When the (0 0 1) facet of RhSi2Ti2 in C2/m, No. 12 (film 7.9 angstroms in thickness) is calculated with DFT-r2SCAN, the density of states N(E) averaged over approximately E_F ± 0.2 eV is 0.916 states/eV per atom.

We ran DFT-PBEsol on CaNi3CuAg in Amm2 and found that its atomic volume is 14.7 Å³/atom.

When Pb incorporated on the Ag sublattice in AgNO3 in P21212, No. 18 (on 1 of 8 sublattice sites) is calculated with r2SCAN+SOC, the substitutional energy is 0.00 eV.

We ran DFT-PBEsol on the (1 0 0) facet of CGe3 in Imm2, No. 44 (film 9.3 angstroms in thickness) and found that its density of states N(E) averaged over approximately E_F ± 0.2 eV is 0.378 states/eV per atom.